Relaxed structures from a DFT study of CH3OH adsorbed on Mo(321) precovered with 1.2 PhEt per nm²

They can include metastable forms and reference structures, such as a clean host or a free molecule. Learned potentials proposed many of the starting structures, and made any amorphous part.

A slab (C17H24Mo99O), relaxed in rev-vdW-DF2 with the first 45 atoms held:
141
Lattice="13.6343 0 0 -5.9991 12.2436 0 0 0 27.5" pbc="T T F"
Mo 0 0 6
Mo 2.363 1.36 6
Mo 4.727 2.721 6
Mo 7.09 4.081 6
Mo 9.453 5.442 6
Mo -1.818 6.802 6
Mo 0.545 8.162 6
Mo 2.909 9.523 6
Mo 5.272 10.883 6
Mo 9.271 0.291 6.841
Mo 11.635 1.652 6.841
Mo 0.364 3.012 6.841
Mo 2.727 4.373 6.841
Mo 5.09 5.733 6.841
Mo 7.453 7.093 6.841
Mo -3.818 8.454 6.841
Mo -1.454 9.814 6.841
Mo 0.909 11.175 6.841
Mo 4.908 0.583 7.683
Mo 7.272 1.943 7.683
Mo 9.635 3.304 7.683
Mo -1.636 4.664 7.683
Mo 0.727 6.025 7.683
Mo 3.09 7.385 7.683
Mo 5.454 8.745 7.683
Mo 7.817 10.106 7.683
Mo -3.454 11.466 7.683
Mo 0.545 0.875 8.525
Mo 2.909 2.235 8.525
Mo 5.272 3.595 8.525
Mo 7.635 4.956 8.525
Mo 9.998 6.316 8.525
Mo -1.272 7.677 8.525
Mo 1.091 9.037 8.525
Mo 3.454 10.397 8.525
Mo 5.817 11.758 8.525
Mo 9.817 1.166 9.366
Mo 12.18 2.526 9.366
Mo 0.909 3.887 9.366
Mo 3.272 5.247 9.366
Mo 5.636 6.608 9.366
Mo 7.999 7.968 9.366
Mo -3.272 9.328 9.366
Mo -0.909 10.689 9.366
Mo 1.454 12.049 9.366
Mo 3.094 0.116 10.211
Mo 5.457 1.477 10.205
Mo 7.822 2.838 10.218
Mo 10.188 4.189 10.216
Mo -1.083 5.554 10.21
Mo 1.278 6.911 10.225
Mo 3.633 8.283 10.217
Mo 5.997 9.637 10.212
Mo -5.266 10.996 10.217
Mo 12.383 0.41 11.044
Mo 1.106 1.77 11.039
Mo -0.701 8.573 11.042
Mo 1.653 9.935 11.043
Mo 3.469 3.134 11.087
Mo 5.848 4.498 11.064
Mo 8.208 5.862 11.068
Mo -3.054 7.221 11.076
Mo 4.001 11.299 11.091
Mo 8.006 0.708 11.926
Mo 10.371 2.052 11.889
Mo -0.884 3.407 11.876
Mo 1.47 4.783 11.929
Mo 3.851 6.157 11.902
Mo 6.194 7.503 11.881
Mo 8.558 8.869 11.909
Mo -2.717 10.21 11.88
Mo -0.345 11.57 11.867
Mo 6.542 10.523 12.717
Mo -4.686 11.846 12.743
Mo 3.626 0.98 12.767
Mo 6.016 2.363 12.773
Mo 8.415 3.691 12.795
Mo 10.75 5.052 12.759
Mo -0.525 6.471 12.767
Mo 1.849 7.775 12.763
Mo 4.179 9.153 12.781
Mo 4.014 3.984 13.488
Mo 6.353 5.326 13.481
Mo 8.68 6.686 13.483
Mo -2.6 8.064 13.475
Mo -0.185 9.504 13.528
Mo 4.547 12.157 13.465
Mo 12.912 1.326 13.561
Mo 1.624 2.559 13.641
Mo 2.16 10.735 13.648
Mo 6.102 0.307 14.245
Mo -0.419 4.425 14.245
Mo 2.067 5.595 14.24
Mo 4.414 6.987 14.246
Mo 6.689 8.281 14.246
Mo -4.508 9.738 14.245
Mo 8.607 1.51 14.262
Mo 10.952 2.851 14.325
Mo -2.168 10.987 14.318
H 6.926 10.746 15.429
C 0.501 1.629 15.63
C 1.028 9.715 15.612
H 1.308 8.677 15.825
C -0.413 10.024 15.841
O 7.44 9.987 15.845
H 0.799 0.602 15.872
C -0.944 1.933 15.863
C 1.556 2.619 15.866
C 2.088 10.693 15.863
C 1.638 12.089 16.038
C 1.1 4.01 16.06
H 3.17 1.24 16.179
C -1.288 3.325 16.23
H 3.682 9.293 16.228
C -0.754 11.412 16.227
C 6.288 0.139 16.443
H 8.421 0.549 16.407
H 12.149 1.147 16.403
H 1.88 4.715 16.43
H -0.961 9.225 16.353
H 3.599 2.921 16.476
C -0.249 4.296 16.455
H 4.124 10.98 16.483
C 2.795 2.176 16.626
C 3.311 10.247 16.646
H 11.397 3.501 16.763
H -1.687 11.571 16.791
H 6.057 1.096 16.918
H -0.494 5.259 16.911
C 7.452 10.034 17.302
H 7.969 9.128 17.637
H 7.997 10.928 17.636
H 6.419 10.041 17.673
C 2.522 1.987 18.125
C 3.016 10.098 18.144
H 1.746 1.222 18.29
H 2.225 9.351 18.314
H 2.169 2.921 18.588
H 2.677 11.05 18.581
H 3.433 1.668 18.655
H 3.912 9.77 18.696

A slab (C17H24Mo99O), relaxed in rev-vdW-DF2 with the first 45 atoms held:
141
Lattice="13.6343 0 0 -5.9991 12.2436 0 0 0 27.5" pbc="T T F"
Mo 0 0 6
Mo 2.363 1.36 6
Mo 4.727 2.721 6
Mo 7.09 4.081 6
Mo 9.453 5.442 6
Mo -1.818 6.802 6
Mo 0.545 8.162 6
Mo 2.909 9.523 6
Mo 5.272 10.883 6
Mo 9.271 0.291 6.841
Mo 11.635 1.652 6.841
Mo 0.364 3.012 6.841
Mo 2.727 4.373 6.841
Mo 5.09 5.733 6.841
Mo 7.453 7.093 6.841
Mo -3.818 8.454 6.841
Mo -1.454 9.814 6.841
Mo 0.909 11.175 6.841
Mo 4.908 0.583 7.683
Mo 7.272 1.943 7.683
Mo 9.635 3.304 7.683
Mo -1.636 4.664 7.683
Mo 0.727 6.025 7.683
Mo 3.09 7.385 7.683
Mo 5.454 8.745 7.683
Mo 7.817 10.106 7.683
Mo -3.454 11.466 7.683
Mo 0.545 0.875 8.525
Mo 2.909 2.235 8.525
Mo 5.272 3.595 8.525
Mo 7.635 4.956 8.525
Mo 9.998 6.316 8.525
Mo -1.272 7.677 8.525
Mo 1.091 9.037 8.525
Mo 3.454 10.397 8.525
Mo 5.817 11.758 8.525
Mo 9.817 1.166 9.366
Mo 12.18 2.526 9.366
Mo 0.909 3.887 9.366
Mo 3.272 5.247 9.366
Mo 5.636 6.608 9.366
Mo 7.999 7.968 9.366
Mo -3.272 9.328 9.366
Mo -0.909 10.689 9.366
Mo 1.454 12.049 9.366
Mo 3.094 0.115 10.21
Mo 5.456 1.476 10.206
Mo 7.822 2.837 10.219
Mo 10.188 4.189 10.216
Mo -1.082 5.555 10.209
Mo 1.278 6.911 10.226
Mo 3.632 8.283 10.217
Mo 5.997 9.637 10.212
Mo -5.266 10.997 10.216
Mo 12.384 0.41 11.044
Mo 1.107 1.769 11.04
Mo -0.7 8.573 11.042
Mo 1.652 9.936 11.045
Mo 3.472 3.134 11.084
Mo 5.848 4.498 11.063
Mo 8.207 5.863 11.067
Mo -3.055 7.222 11.076
Mo 4 11.299 11.091
Mo 8.005 0.708 11.927
Mo 10.372 2.052 11.888
Mo -0.885 3.407 11.873
Mo 1.47 4.78 11.929
Mo 3.852 6.158 11.9
Mo 6.193 7.503 11.88
Mo 8.556 8.869 11.909
Mo -2.719 10.211 11.881
Mo -0.346 11.57 11.869
Mo 6.541 10.525 12.717
Mo -4.689 11.845 12.744
Mo 3.626 0.98 12.771
Mo 6.016 2.364 12.772
Mo 8.414 3.692 12.794
Mo 10.752 5.053 12.756
Mo -0.529 6.468 12.771
Mo 1.849 7.769 12.765
Mo 4.178 9.154 12.782
Mo 4.013 3.987 13.487
Mo 6.353 5.329 13.48
Mo 8.679 6.688 13.483
Mo -2.601 8.069 13.474
Mo -0.189 9.502 13.53
Mo 4.546 12.159 13.465
Mo 12.917 1.33 13.567
Mo 1.63 2.555 13.62
Mo 2.158 10.732 13.651
Mo 6.101 0.311 14.245
Mo -0.419 4.43 14.245
Mo 2.067 5.593 14.241
Mo 4.419 6.99 14.246
Mo 6.689 8.28 14.248
Mo -4.512 9.741 14.246
Mo 8.607 1.51 14.262
Mo 10.948 2.851 14.319
Mo -2.173 10.992 14.32
H 6.915 10.742 15.431
C 1.013 9.716 15.615
C 0.496 1.685 15.661
H 1.287 8.678 15.831
C -0.427 10.035 15.843
O 7.425 9.976 15.841
H 0.822 0.671 15.909
C -0.953 1.97 15.868
C 1.492 2.724 15.859
C 2.08 10.687 15.866
C 1.638 12.085 16.042
C 1.036 4.1 16.104
C -1.32 3.364 16.222
H 3.667 9.28 16.231
C -0.76 11.427 16.223
H 2.471 2.429 16.252
C 6.29 0.145 16.442
H 8.425 0.542 16.409
H 12.144 1.182 16.411
H -0.978 9.24 16.359
C -0.323 4.376 16.477
H 1.806 4.81 16.482
H 4.113 10.965 16.498
H 11.344 3.522 16.729
C 3.297 10.232 16.652
H -1.697 11.601 16.778
H 6.065 1.105 16.914
H -1.711 5.955 16.914
H -0.02 6.459 16.89
C -0.694 5.645 17.209
C 7.417 9.998 17.299
H 7.935 9.088 17.624
H 6.379 9.994 17.656
H 7.952 10.889 17.654
C 2.993 10.075 18.148
H 2.2 9.328 18.308
H 2.653 11.025 18.588
C -0.614 5.465 18.732
H 3.884 9.742 18.704
H 0.404 5.184 19.043
H -1.3 4.674 19.072
H -0.885 6.397 19.25

A slab (C17H24Mo99O), relaxed in rev-vdW-DF2 with the first 45 atoms held:
141
Lattice="13.6343 0 0 -5.9991 12.2436 0 0 0 27.5" pbc="T T F"
Mo 0 0 6
Mo 2.363 1.36 6
Mo 4.727 2.721 6
Mo 7.09 4.081 6
Mo 9.453 5.442 6
Mo -1.818 6.802 6
Mo 0.545 8.162 6
Mo 2.909 9.523 6
Mo 5.272 10.883 6
Mo 9.271 0.291 6.841
Mo 11.635 1.652 6.841
Mo 0.364 3.012 6.841
Mo 2.727 4.373 6.841
Mo 5.09 5.733 6.841
Mo 7.453 7.093 6.841
Mo -3.818 8.454 6.841
Mo -1.454 9.814 6.841
Mo 0.909 11.175 6.841
Mo 4.908 0.583 7.683
Mo 7.272 1.943 7.683
Mo 9.635 3.304 7.683
Mo -1.636 4.664 7.683
Mo 0.727 6.025 7.683
Mo 3.09 7.385 7.683
Mo 5.454 8.745 7.683
Mo 7.817 10.106 7.683
Mo -3.454 11.466 7.683
Mo 0.545 0.875 8.525
Mo 2.909 2.235 8.525
Mo 5.272 3.595 8.525
Mo 7.635 4.956 8.525
Mo 9.998 6.316 8.525
Mo -1.272 7.677 8.525
Mo 1.091 9.037 8.525
Mo 3.454 10.397 8.525
Mo 5.817 11.758 8.525
Mo 9.817 1.166 9.366
Mo 12.18 2.526 9.366
Mo 0.909 3.887 9.366
Mo 3.272 5.247 9.366
Mo 5.636 6.608 9.366
Mo 7.999 7.968 9.366
Mo -3.272 9.328 9.366
Mo -0.909 10.689 9.366
Mo 1.454 12.049 9.366
Mo 3.091 0.121 10.217
Mo 5.454 1.478 10.22
Mo 7.82 2.833 10.223
Mo 10.183 4.197 10.214
Mo -1.089 5.559 10.206
Mo 1.277 6.919 10.216
Mo 3.645 8.271 10.213
Mo 6.007 9.637 10.209
Mo -5.266 10.994 10.225
Mo 12.388 0.413 11.042
Mo 1.109 1.774 11.041
Mo 5.843 4.488 11.047
Mo 8.196 5.852 11.038
Mo 3.462 3.137 11.093
Mo -3.077 7.215 11.087
Mo -0.697 8.582 11.066
Mo 1.666 9.944 11.068
Mo 4.036 11.303 11.071
Mo 8.019 0.71 11.892
Mo 10.364 2.047 11.882
Mo -0.889 3.408 11.864
Mo 1.459 4.791 11.926
Mo 3.827 6.136 11.884
Mo 6.204 7.49 11.876
Mo 8.56 8.865 11.927
Mo -2.695 10.239 11.906
Mo -0.34 11.593 11.893
Mo 3.627 0.997 12.776
Mo 6.019 2.364 12.757
Mo 8.406 3.676 12.76
Mo 10.714 5.065 12.768
Mo -0.528 6.446 12.771
Mo 1.871 7.773 12.794
Mo 4.203 9.139 12.758
Mo 6.567 10.555 12.764
Mo -4.695 11.862 12.761
Mo 12.916 1.341 13.523
Mo 3.995 4.009 13.456
Mo 6.364 5.417 13.548
Mo -2.531 8.061 13.491
Mo -0.199 9.392 13.481
Mo 2.153 10.761 13.476
Mo 4.479 12.152 13.476
Mo 8.711 6.646 13.643
Mo 1.617 2.578 13.65
Mo 6.165 0.131 14.177
Mo -0.439 4.388 14.244
Mo 6.67 8.514 14.243
Mo -4.479 9.678 14.246
Mo -2.158 11.048 14.238
Mo 8.61 1.575 14.315
Mo 10.938 2.826 14.308
Mo 2.064 5.599 14.264
Mo 4.406 6.934 14.325
C 0.49 1.546 15.614
C 7.57 5.707 15.613
H 0.771 0.509 15.824
C 12.683 1.855 15.839
H 7.852 4.674 15.844
C 1.549 2.525 15.864
C 6.127 6.018 15.854
C 8.636 6.683 15.864
C 1.101 3.92 16.039
C 8.19 8.077 16.059
H 3.152 1.132 16.209
C -1.292 3.243 16.221
H 10.238 5.291 16.176
C 5.795 7.411 16.227
H 6.083 2.845 16.33
H 12.134 1.056 16.351
C -0.249 4.215 16.439
H 1.884 4.623 16.408
H 5.586 5.233 16.395
H 8.975 8.777 16.43
O 8.006 1.994 16.467
H 3.589 2.821 16.459
H -2.963 6.963 16.506
C 6.842 8.374 16.452
C 2.782 2.084 16.632
C 9.86 6.222 16.634
H 8.524 2.798 16.671
H 11.411 3.403 16.787
H 4.848 7.593 16.762
H 6.187 1.152 16.919
H -0.481 5.171 16.917
H 6.605 9.336 16.912
C 6.65 2.149 16.968
H 6.681 2.489 18.013
C 2.51 1.933 18.134
C 9.568 6.012 18.127
H 1.729 1.179 18.316
H 8.777 5.258 18.273
H 2.169 2.882 18.576
H 9.223 6.943 18.601
H 3.418 1.615 18.67
H 10.468 5.671 18.663

A slab (C17H24Mo99O), relaxed in rev-vdW-DF2 with the first 45 atoms held:
141
Lattice="13.6343 0 0 -5.9991 12.2436 0 0 0 27.5" pbc="T T F"
Mo 0 0 6
Mo 2.363 1.36 6
Mo 4.727 2.721 6
Mo 7.09 4.081 6
Mo 9.453 5.442 6
Mo -1.818 6.802 6
Mo 0.545 8.162 6
Mo 2.909 9.523 6
Mo 5.272 10.883 6
Mo 9.271 0.291 6.841
Mo 11.635 1.652 6.841
Mo 0.364 3.012 6.841
Mo 2.727 4.373 6.841
Mo 5.09 5.733 6.841
Mo 7.453 7.093 6.841
Mo -3.818 8.454 6.841
Mo -1.454 9.814 6.841
Mo 0.909 11.175 6.841
Mo 4.908 0.583 7.683
Mo 7.272 1.943 7.683
Mo 9.635 3.304 7.683
Mo -1.636 4.664 7.683
Mo 0.727 6.025 7.683
Mo 3.09 7.385 7.683
Mo 5.454 8.745 7.683
Mo 7.817 10.106 7.683
Mo -3.454 11.466 7.683
Mo 0.545 0.875 8.525
Mo 2.909 2.235 8.525
Mo 5.272 3.595 8.525
Mo 7.635 4.956 8.525
Mo 9.998 6.316 8.525
Mo -1.272 7.677 8.525
Mo 1.091 9.037 8.525
Mo 3.454 10.397 8.525
Mo 5.817 11.758 8.525
Mo 9.817 1.166 9.366
Mo 12.18 2.526 9.366
Mo 0.909 3.887 9.366
Mo 3.272 5.247 9.366
Mo 5.636 6.608 9.366
Mo 7.999 7.968 9.366
Mo -3.272 9.328 9.366
Mo -0.909 10.689 9.366
Mo 1.454 12.049 9.366
Mo 3.099 0.111 10.221
Mo 5.46 1.482 10.204
Mo 7.819 2.836 10.216
Mo 10.183 4.199 10.217
Mo -1.083 5.55 10.218
Mo 1.282 6.916 10.212
Mo 3.638 8.283 10.215
Mo 5.999 9.64 10.214
Mo -5.266 10.998 10.215
Mo 1.113 1.769 11.035
Mo 3.48 3.132 11.043
Mo -0.698 8.569 11.039
Mo 1.659 9.94 11.04
Mo 12.392 0.42 11.074
Mo 5.835 4.505 11.087
Mo 8.208 5.867 11.068
Mo -3.061 7.22 11.074
Mo 4.007 11.302 11.094
Mo 8.015 0.71 11.933
Mo 10.376 2.075 11.906
Mo -0.899 3.419 11.878
Mo 1.471 4.756 11.866
Mo 3.843 6.149 11.929
Mo 6.203 7.519 11.902
Mo 8.565 8.887 11.903
Mo -2.724 10.197 11.879
Mo -0.339 11.567 11.867
Mo 3.66 0.962 12.72
Mo 1.842 7.796 12.739
Mo 5.995 2.385 12.778
Mo 8.389 3.712 12.793
Mo 10.758 5.061 12.772
Mo -0.524 6.429 12.752
Mo 4.181 9.157 12.796
Mo 6.552 10.504 12.761
Mo -4.686 11.878 12.768
Mo 12.875 1.262 13.463
Mo 1.631 2.689 13.537
Mo 6.384 5.346 13.479
Mo 8.713 6.701 13.484
Mo -2.597 8.06 13.466
Mo -0.176 9.497 13.535
Mo 4.554 12.138 13.494
Mo 3.988 3.925 13.647
Mo 2.168 10.736 13.657
Mo 6.12 0.325 14.241
Mo 10.921 2.871 14.228
Mo 1.965 5.76 14.231
Mo 6.715 8.31 14.213
Mo 8.587 1.519 14.256
Mo -0.328 4.24 14.313
Mo 4.416 6.958 14.259
Mo -4.494 9.791 14.297
Mo -2.154 10.971 14.302
H 7.294 11.074 15.517
C 1.007 9.737 15.617
C 2.819 2.947 15.653
H 1.275 8.698 15.836
C -0.435 10.057 15.84
H 3.108 1.911 15.855
C 1.38 3.26 15.854
C 3.85 3.945 15.875
C 2.078 10.701 15.877
C 3.429 5.333 16.089
O 7.965 10.585 16.076
C 1.64 12.098 16.059
H -1.216 4.609 16.203
C 1.019 4.656 16.222
H 3.655 9.281 16.228
C -0.765 11.454 16.211
H 4.819 3.622 16.266
C 6.289 0.166 16.442
H 8.425 0.55 16.432
H 0.829 2.466 16.367
C 2.067 5.622 16.448
H -0.981 9.269 16.372
H 4.206 6.027 16.475
H 4.118 10.954 16.515
H 1.361 0.105 16.558
C 3.291 10.232 16.659
H -1.701 11.63 16.765
H 6.066 1.12 16.928
C -0.331 4.912 16.865
H 1.823 6.57 16.937
H -0.463 5.998 16.997
C -5.109 11.488 17.059
H -4.355 10.921 17.618
H 7.731 11.825 17.741
H -0.522 3.076 18.038
C -0.553 4.165 18.184
C 2.99 10.061 18.154
H 2.188 9.322 18.311
H -1.534 4.42 18.611
H 2.66 11.01 18.605
H 3.882 9.717 18.698
H 0.227 4.437 18.91
